First-principles data

crystal; symmetry; method; shear modulus [GPa]; Young's modulus [GPa]; Poisson ratio; density [g/cm³]; hydrostatic bulk modulus [GPa]; universal anisotropy index
MnHf₂S₄; #12; DFT (r2SCAN); 46.5; 116; 0.25; 6.67; 75.3; 0.34